First-principles data

Ga1 Pt1 V6 (Pm-3, cubic) was studied in OFR2, where its formation energy equals -0.35 eV/atom.
Within HSE06+D3, epsilon-InSe (P-6m2) is found to have a volume of 30.1 Å³/atom.